Compound; System; Theory; Remark; Result
compacted SiO₂ glass; one CH4 molecule, at rest in the deepest energy well of a single cell, centered 2.84 Å from the closest atom of the undisturbed matrix, with a closest contact of 2.25 Å between H and O; r²SCAN+rVV10; the glass is a bond-switching model; "Bader charge of the molecule 0.00 e; longest bond length in the molecule 1.089 Å; largest displacement of an atom of the glass 0.13 Å; strain energy of the glass 0.09 eV"
amorphous hydrogenated silicon with 10 at.% hydrogen content (simulated as H₁₂Si₁₀₈); one NH3 molecule, saddle point at a single cell's diffusion bottleneck, whose center is 1.01 Å from the closest atom of the guest-free glass, closest contact d(N–Si) = 1.89 Å; r²SCAN+rVV10; "a learned potential made the glass; bonds of the glass change; for the intact gas, which may also react with the glass; the gas only turns or shifts at the saddle; the barrier is only a lower bound for its path; a lower path may be missing; the top is approximate, as no saddle converged"; "Bader charge of the molecule -0.11 e; longest bond length in the molecule 1.045 Å; largest displacement of an atom of the glass 2.63 Å; strain energy of the glass 5.65 eV; strain energy that stays once the gas is removed 0.65 eV"